Simulation summary

transition-state theory on r²SCAN+rVV10 gives the reaction O-SiMe2(OMe)* + H2O → O-SiMe2(OH)* + MeOH (co-reactant's ligand exchange; following O-H* + SiMe2(OMe)2 → O-SiMe2(OMe)* + MeOH; the grafted Si is bonded to one O of the surface) on OH-terminated α-cristobalite SiO<sub>2</sub>(101) with 4.9 OH nm⁻² as single silanols (calculated in a cell of 1.63 square nanometers) (remark: this method missed its lab check on barriers; a higher saddle may lie on the way) a lg(r/s⁻¹) per vacant site for reaction from the gas phase at 100 °C and 1 Torr of -5.0, a lg(r/s⁻¹) per vacant site for reaction from the gas phase at 200 °C and 1 Torr of -3.7, a lg(r/s⁻¹) per vacant site for reaction from the gas phase at 300 °C and 1 Torr of -2.9, a lg(r/s⁻¹) per vacant site for reaction from the gas phase at 400 °C and 1 Torr of -2.3, a log10 of the rate constant (s⁻¹) for reaction from the adsorbed state at 100 °C of -4.0 and a log10 of the rate constant (s⁻¹) for reaction from the adsorbed state at 200 °C of -0.7.

r²SCAN+rVV10 gives the removal of one surface atom as NH3(g) on NH<sub>2</sub>/H-terminated GaN(10-10) (NH<sub>2</sub> on every top Ga, H on every top N) with 4.1 HCl nm⁻² adsorbed (simulation cell with a 0.99 nm² cross-section parallel to the surface) (remark: not checked against measurements; an upper bound) a lowest removal energy found among the sites, with any ligands supplied by the surface of 1.07 eV.

r²SCAN gives a Ga dangling bond (backed by three N) with Si in place of the Ga near the interface of SiO2 on the polar faces of Al0.25Ga0.75N (0.5 Å into the Al0.25Ga0.75N from interface 1, the metal face, (0001), of Al0.25Ga0.75N against SiO2) (remark: one site in one model; not checked against measurements) a passivation reaction energy (negative if exothermic) exchanging atoms with Si and α-Ga (Fermi level at mid-gap of Al0.25Ga0.75N) of 0.24 eV.

r²SCAN gives O_i near the Al<sub>2</sub>SiO<sub>5</sub>/GaN(0001) interface (3.1 Å into the amorphous Al2SiO5 from interface 2, the N face, (000-1), of GaN against Al2SiO5, bonded to 1 Al + 1 O at charge +1, bonded to 1 Al + 1 Si at charge -2) (remark: one site in one model; includes a wider rearrangement of the stack; the defect moves or rebonds away from this site; the same calculation in HSE06 missed its lab check) a (0/-2) charge transition level above the VBM of GaN of 1.18 eV.

r²SCAN+rVV10 predicts that tetragonal (P42/nmc) HfO2 with Y on 6.25% of the cation sites and P on 6.25% of the cation sites (stress-free, one quasi-random Hf28Y2P2O64 cell) (remark: not checked against measurements; the tetragonal cell is distorted, and is tetragonal only on average) has a one third of the trace of the optical dielectric tensor of 4.56.

r²SCAN+rVV10 gives the reaction O-H* + Si2Cl6 → O-Si(SiCl3)Cl2* + HCl (first ligand exchange; SiCl3 = trichlorosilyl) on hydroxylated bixbyite Y<sub>2</sub>O<sub>3</sub>(111), OH_br density = 3.1 nm⁻² (br = bridging) (cell cross-section 1.94 nm² parallel to the surface) (remark: other bonds change too) a zero-point correction to ΔE<sub>rxn</sub>, from the separated reactants to the separated products of -0.08 eV.

r²SCAN predicts that an O atom (bonded to 2 Ga and 1 Zn; 3.99 Å from the defect) at an O vacancy with one H 3.6 Å away (charge -1; as H on metal; the missing O was bonded to 1 Ga and 3 Zn; the metals nearest to the vacant site are Zn at 1.2 Å, Ga at 1.6 Å, Zn at 2.4 Å, Ga at 3.0 Å and Ga at 3.5 Å) in amorphous In-Ga-Zn oxide (In:Ga:Zn = 1:3:2) (remark: such values missed their lab check; a learned potential made the glass; metals trap two of the electrons, and in HSE06 such forms are almost never as stable as charge +1) has an oxygen-17 quadrupolar coupling C_Q of 4.27 MHz and a quadrupole asymmetry parameter η of 0.22.

LAK ΔSCF on r²SCAN geometries gives an O atom (neighbours Ga at 1.82 Å (which has 4 O), Ga at 1.84 Å (4 O), Zn at 2.05 Å (4 O)) in non-crystalline Ga-Zn oxide of metal composition Ga:Zn = 2:1 (quenched sample no. 4, free of defects) (remark: not checked against measurements; a learned potential made the glass) an O 1s core-level binding energy shift relative to the O average in the defect-free film of -0.06 eV.

LDA predicts that perovskite-type BaTiO<sub>3</sub> in which lead replaces 1 of the barium atoms in 8 formula units (SG R3m, σ<sub>ij</sub> = 0, pseudocubic a ≤ b ≤ c) (remark: not checked against measurements) has a lattice constant a of 3.942 Å, a unit-cell dimension b of 3.942 Å, a cell parameter along the c axis of 3.942 Å, a formula unit volume V<sub>fu</sub> of 61.27 Å^3, a mean angle subtended at a shared anion by adjacent octahedral cations of 173.7 deg and a maximum lattice angle deviation from 90° of 0.1 deg.

rev-vdW-DF2 gives atomic H adsorbed on Ru(0001) precovered with 3.1 Me-amd per nm² (1.59 nm² cell, Me-amd: N,N'-dimethylacetamidinate) (remark: this method missed its lab check on clean surfaces; the clean surface's cell may differ in width) a change in E<sub>ads</sub> with respect to the pristine surface (positive = less strongly bound) of 0.04 eV.

r²SCAN gives an O atom (bonded to 1 In and 3 Zn; 2.09 Å from the defect) at interstitial H (charge -1; as a hydroxyl; nearest metals In at 2.5 Å, Zn at 2.5 Å, Zn at 2.6 Å, Zn at 2.6 Å and Zn at 2.7 Å) in non-crystalline In-Zn oxide of metal composition In:Zn = 1:3 (remark: such values missed their lab check; a learned potential made the glass; it may ionize in a larger cell; metals trap two of the electrons, and in HSE06 such forms are almost never as stable as charge +1; includes a lasting rearrangement of the glass) an oxygen-17 quadrupolar coupling C_Q of 2.44 MHz and a quadrupole asymmetry parameter η of 0.36.

HISS predicts that a Ga DB (3 N back-bonds) with Si on the Ga site, Si<sub>3</sub>N<sub>4</sub> on polar GaN, near-interface (0.6 Å into the GaN from its (0001) gallium-face interface with Si<sub>3</sub>N<sub>4</sub> (interface 1)) (remark: one site in one model; the same calculation in HSE06 missed its lab check) has a (+2/+1) charge transition level above the VBM of GaN of 2.05 eV and a (+1/0) charge transition level above the VBM of GaN of 2.82 eV.

LC-ωPBE predicts that a Si dangling bond (backed by three Si) near the interface of HfSiO4 on Si(001) (0.6 Å into the Si from interface 1, the upper (001) face of Si against HfSiO4, total charge 0, reaction: Si• + H2S → Si-SH + H) (remark: one path at one site in one model; a route with other bond changes is lower; the released atom ends up bonded, not free; an end point may not be fully relaxed; more than one step, with one saddle converged; not checked against measurements) has a transition-state energy relative to the isolated neutral dangling bond and gas-phase H<sub>2</sub>S of 1.44 eV.

HSE06 on r²SCAN+rVV10 geometries predicts that AlN in the flat-layer P6_3/mmc-type hexagonal structure (planarity imposed), with Be on 4.17% and Ti on 4.17% of cation sites (zero pressure, one Al<sub>44</sub>Be<sub>2</sub>Ti<sub>2</sub>N<sub>48</sub> SQS) (remark: not checked against measurements) has a ΔE<sub>v</sub> relative to wurtzite (anion alignment) of 1.16 eV and a lowest unoccupied level relative to that of the wurtzite phase, aligned at the anions of -0.17 eV.

r²SCAN+rVV10//rev-vdW-DF2 predicts that SiH<sub>4</sub> adsorbed on I-precovered (5.9 nm⁻²) Si-terminated Mo<sub>3</sub>Si(110) (1.35 nm² of surface per periodic cell) (remark: a rough estimate, and no saddle) has an E<sub>pen</sub> through the adlayer (relative to the gas phase) of 1.13 eV.

r²SCAN+rVV10 predicts that the reaction B-N + CH3OH → B-OCH3 + H-N of one molecule with one B-N bond in amorphous SiBCN containing 8 atomic percent hydrogen (modeled as Si<sub>28</sub>B<sub>24</sub>N<sub>54</sub>C<sub>8</sub>H<sub>10</sub>) (at one 1.47 Å bond picked for a low product, with the attacked B bonded to 3 N, and the leaving N to 3 B at angles of 96° and 118° to the bond, before the molecule comes) (remark: the glass is a bond-switching model) has a QTAIM charge of the attacked B center of 2.28 e and a net atomic charge of the leaving N from Bader analysis of -2.25 e.

LAK with a full core hole on r²SCAN geometries gives an O atom (neighbours Ga at 1.96 Å (which has 4 O), Ga at 2.02 Å (5 O), In at 2.19 Å (6 O), In at 2.35 Å (6 O)) in amorphous 2:3:1 indium-gallium-zinc oxide (undefected host, quenched structure no. 3, broadening width 1 eV, energies corrected to reproduce the experimental peak in ZnO) (remark: such values missed their lab check; a learned potential made the glass) an O K-edge XANES onset energy at σ = 0.25 Mb of 532.25 eV, a center of mass of the O K-edge XAS spectrum between 528 and 548 eV of 538.26 eV, a X-ray absorption peak energy E<sub>p</sub> (O K edge, 1st of 2 peaks) of 533.9 eV and an O K-edge XAS peak position (peak 2 of 2) of 539.2 eV.

r²SCAN+rVV10//rev-vdW-DF2 predicts that the reaction Cu(dmap)2* → Cu(dmap)* + dmap* on Al-terminated θ-CuAl2(001) precovered with 5.5 C2H5 per nm² (1.83 nm² cell, dmap: 1-dimethylamino-2-propoxide) (remark: the same calculation in rev-vdW-DF2 missed its lab check on clean surfaces' barriers; the surface itself rearranges; the layer rearranges into a higher form than its reference, and a lower one may exist; an adsorbed state may be short-lived; it may split as it lands) has an activation energy (E<sub>a</sub>) relative to the adsorbed reactant state of 0.83 eV.

r²SCAN predicts that a Ga atom (bonded to 4 O; to 5 O without the defect; 2.95 Å from the defect) at an O vacancy (charge 0; the missing O was bonded to 2 Ga; nearest metals Ga at 1.7 Å, Ga at 1.7 Å, Zn at 2.7 Å, Ga at 2.9 Å and Zn at 3.1 Å) in amorphous 1:4:1 indium-gallium-zinc oxide (remark: such values missed their lab check; a learned potential made the glass) has a NQCC C_Q for Ga-71 of -29.4 MHz and a quadrupole asymmetry parameter η of 0.88.

r²SCAN predicts that the complex formed by an As substitutional and a H interstitial defect in alpha-Ge (at the measured lattice, charge 0, C3v symmetry, local vibrational mode: the highest of 2, mainly a stretch of Ge-H) (remark: the cell may be too small) has a kinetic energy distribution (KED) fraction for the H atom in the defect of 0.99 and a displacement angle θ relative to ⟨111⟩ (defect H) of 0 deg.

DD-PBE0 on HSE06 geometries predicts that the complex formed by a Pt substitutional and a Se substitutional in diamond cubic Si (Fd-3m) (charge 0, spin 1, about C3v symmetry, nucleus: Si with 4 Si at 2.36 Å, 7.7 Å from the atom with the most spin, mean of 6 alike) (remark: the ground state is unsure; sensitive to the k-mesh; rough, as it's sensitive to the k-mesh; the isotropic part lacks core polarization) has a ²⁹Si Fermi contact term of -3.44 MHz and a ²⁹Si anisotropic hyperfine parameter b (with A∥ = a + 2b) of -0.87 MHz.

LAK on r²SCAN geometries gives a Ga atom (bonded to 5 O; 3.57 Å from the defect) at an O vacancy holding one H (charge +1; as H on metal; the missing O was bonded to 3 Ga; nearest metals Ga at 1.8 Å, Ga at 1.8 Å, Ga at 2.0 Å, Zn at 2.9 Å and Ga at 3.0 Å) in amorphous Ga-Zn oxide (Ga:Zn = 5:1) (remark: such values missed their lab check; a learned potential made the glass) a NQCC C_Q for Ga-71 of 20.2 MHz.

r²SCAN with semicore states predicts that an O atom (bonded to 1 In and 2 Ga at 1.80 to 2.13 Å) in amorphous In-Ga oxide (In:Ga = 2:1) (defect-free, quenched sample 6) (remark: such values missed their lab check; a learned potential made the glass) has an oxygen-17 quadrupolar coupling C_Q of 5.98 MHz.

PBEsol on HSE06 geometries gives the complex formed by Sr on the Hf site and a H interstitial defect in ordered Hf<sub>0.5</sub>Zr<sub>0.5</sub>O<sub>2</sub> (Pc) (polar orthorhombic phase, Hf and Zr in alternate (001) planes, charge 0, spin 1/2, about C1 symmetry, nucleus: O with 2 Hf at 2.04 to 2.14 Å and 1 Zr at 2.17 Å, 4.56 Å from the atom with the most spin) (remark: this charge is never the stable one) an a<sub>iso</sub>(¹⁷O) of -2.47 MHz, a ¹⁷O dipolar hyperfine coupling T (A∥ = a<sub>iso</sub> + 2T) of -6.01 MHz, a C<sub>Q</sub>(¹⁷O) of 1.08 MHz and a spin density integrated over the atom's Voronoi cell of 0.038 electrons.

r²SCAN+rVV10//rev-vdW-DF2 gives the reaction H2* → 2 H* on Ni-terminated δ-Ni2Si(100) (axes b < a < c) precovered with 11.5 H per nm² (1.05 nm² of surface per periodic cell) (remark: the same calculation in rev-vdW-DF2 missed its lab check on clean surfaces' barriers) an activation energy (E<sub>a</sub>) relative to the adsorbed reactant state of 0.53 eV, an E<sub>a</sub> of the reverse step, with the products adsorbed apart as the reference of 0.11 eV, an apparent activation barrier, referenced to the gas-phase reactant of 0.12 eV and a transition-state energy relative to that on the clean surface, both referenced to the gas phase of 0.44 eV.

HISS predicts that the complex formed by N on the O site and a H interstitial defect in beta-Ga<sub>2</sub>O<sub>3</sub> (on O bonded to 3 Ga at 1.87 Å on average, magnetization 0 μB per cell at charge +2 and 1 μB per cell at charge +1, not the lowest-energy form at charge +1) (remark: a lower electronic state was found; one charge is never the lowest (negative U); the pair isn't bound at some charges; from an extrapolated curve; such values missed their lab check) has an E<sub>rel</sub> (q = +1, from the q = +2 geometry) of 4.71 eV and a S<sub>HR</sub> in charge state +1, from the geometry of charge state +2 of 130.

r²SCAN-D4//ωB97X-D3(BJ) gives the reactant complex of the gas-phase protolysis Cu(dmap)2 + (CH3)2NNH2 → Cu(CH3N(CH3)NH)(dmap) + Hdmap (doublet; Hdmap: 1-dimethylamino-2-propanol, dmap: 1-dimethylamino-2-propoxide) (remark: not checked against measurements) an enthalpy at 298 K with respect to the infinitely separated reactants of -46.2 kJ mol⁻¹.

RPBE//rev-vdW-DF2 predicts that the reaction Co(iPr-amd)2(g) + 2 SiH4(g) → CoSi2(s) + 6 C2H4(g) + 4 HCN(g) + 7 H2(g) (iPr-amd: N,N'-diisopropylacetamidinate) (remark: this method missed its lab check, putting depositions too far uphill) has a ΔE<sub>el</sub> for the reaction of 7.66 eV, a free energy of reaction, ΔG<sub>r</sub>, at 200 °C and a partial pressure of 1 bar for each gas of -3.75 eV, a free energy of reaction, ΔG<sub>r</sub>, at 300 °C and a partial pressure of 1 bar for each gas of -5.79 eV and a free energy of reaction, ΔG<sub>r</sub>, at 400 °C and a partial pressure of 1 bar for each gas of -7.83 eV.

PW6B95-D3(BJ)//ωB97X-D3(BJ) predicts that the exit-channel complex of the protolysis HfH<sub>2</sub>(CH<sub>3</sub>O)<sub>2</sub>(g) + H<sub>2</sub>(g) → HfH<sub>3</sub>(CH<sub>3</sub>O)(g) + CH<sub>3</sub>OH(g) (S = 0) (remark: not checked against measurements) has an enthalpy at 298 K with respect to the infinitely separated reactants of 116.4 kJ mol⁻¹.

HSE06 predicts that Pt on the In site in cubic InP (F-43m) (lowest-energy configuration for each charge state) (remark: the spin is unsure) has a transition level ε(+/0) measured from the VBM of 0.28 eV, a pressure coefficient of the (+1/0) charge transition level with respect to the valence band edge of -3 meV/GPa and a pressure coefficient of the depth of the (+1/0) charge transition level below the conduction band edge of 92 meV/GPa.

r²SCAN on r²SCAN+rVV10 geometries predicts that one Ar atom in amorphous Hf2Si2O5N2 (at one cell's lowest site, centred 3.1 Å from the nearest atom of the undisturbed glass, closest contact Ar to O 3.12 Å) (remark: not checked against measurements; a learned potential made the glass) has a solution energy E<sub>sol</sub> (gas-phase reference, negative = bound) of -0.07 eV.

rev-vdW-DF2 gives Pd in place of one Rh atom 2.3 Å below the Al/Rh-terminated RhAl(110) surface (remark: this method missed its lab check on pure metals) a substitution energy E<sub>sub</sub> (Pd on the Rh site, elemental solid reference states) of 0.30 eV and an E<sub>segr</sub> from a like site at 4.3 Å depth to this site (negative if exothermic) of -0.25 eV.